Computed values

| Formula | Case | Method | Remark | Result |
|---|---|---|---|---|
| bare (111)-oriented aluminum surface | surface Al atom (bonded to 9 Al, and to O of the adsorbate; level with the adsorbate-free surface's top heavy atom; one of 4 alike) beside the adsorbed product of the step O2 → O* + O* (O2 dissociates at its O-O bond), at a coverage of 0.91/nm² | PBEsol ΔSCF on r2SCAN+rVV10 geometries | its lab check passed, but had no case like this; the product may have lower forms | Al 2p3/2 binding energy (referenced to the Fermi level, calibrated to one measured line) 73.07 eV; Al 2p3/2 core-level shift with respect to the substrate line 0.43 eV |
| (0001) surface of AlN with three fluorine atoms for every four outermost aluminum atoms | surface Al atom (bonded to 3 N; 2.0 Å below the adsorbate-free surface's top heavy atom) beside reacted ZnEt2 (split into C2H5Zn (on F) and C2H5 (on Al)), at a coverage of 1.00/nm² | r2SCAN ΔSCF on r2SCAN+rVV10 geometries | its lab check passed, but had no case like this; the slab has an unscreened polarization field; the slab's own field lowers the top's lines by roughly 0.55 eV against the substrate's; its calibration, in a metal, may not carry over; other products may be lower; less sure, as electrons probably drifted into a level that the hole pulls down | Al 2p3/2 binding energy (referenced to the vacuum level of the adsorbate-free surface, calibrated to one measured line) 80.73 eV |